Computed values

| Formula | Symmetry | System | Functional | Result |
|---|---|---|---|---|
| chalcopyrite CuBSe2 | I-42d | -3% uniaxial strain along [110] | r2SCAN | lowest optical phonon at the zone centre (negative if imaginary) 78.90 cm⁻¹; mean electronic relative permittivity 8.928; long-wavelength refractive index (mean over directions) 2.988 |
| Hg3Se2Te | P3m1, no. 156 | - | PET-OMat-S (machine-learned potential) | lowest optical phonon at the zone centre (negative if imaginary) 19.15 cm⁻¹ |
| ordered Si0.5Sn0.5 | P-6m2, no. 187 | +2% (0001) biaxial strain | PBEsol | lowest optical phonon at the zone centre (negative if imaginary) 44.61 cm⁻¹; mean lattice thermal conductivity at 300 K 44.24 W/(m K); lattice thermal conductivity across the c axis at 300 K 48.48 W/(m K); lattice thermal conductivity along the c axis at 300 K 35.78 W/(m K); mean lattice thermal conductivity at 300 K with a single isotope of each element 51.87 W/(m K) |
| SrLuCuS3 | Cmcm, no. 63 | - | PET-OMAD-S (machine-learned potential) | lowest optical phonon at the zone centre (negative if imaginary) 48.99 cm⁻¹ |
| BaMoN2 | P4/nmm, no. 129 | fixed BaSnN2 cell | PET-MAD-S 1.6 (machine-learned potential) | lowest optical phonon at the zone centre (negative if imaginary) -191.1 cm⁻¹ |
| InAl3PSb3 | R3m | -2% uniaxial strain along [11-20] | PET-OMAD-S+D3(BJ) (machine-learned potential) | lowest optical phonon at the zone centre (negative if imaginary) 36.41 cm⁻¹ |
| Cs2BaMgI2Br4 | I4/mmm | - | r2SCAN | lowest optical phonon at the zone centre (negative if imaginary) -29.77 cm⁻¹; mean electronic relative permittivity 2.975; long-wavelength refractive index (mean over directions) 1.725; birefringence (extraordinary less ordinary index) 0.031 |
| NbTi3Sb2P2 | P3m1 | - | PET-OMat-S (machine-learned potential) | lowest optical phonon at the zone centre (negative if imaginary) 92.19 cm⁻¹ |